| crystal | system | method | Bader charge of the reacting Ga atom at the transition state [e] | Bader charge of the reacting H atom at the transition state [e] |
|---|---|---|---|---|
| clean GaN(10-10) under +3.0% biaxial strain | reaction NH3(g) → NH2* + H* (dissociative adsorption; NH2 goes to the Ga atom and H to the N atom) at two bonded surface atoms (bare Ga and bare N), 1.40 nm² surface cell | r²SCAN+rVV10 | 1.67 | 0.49 |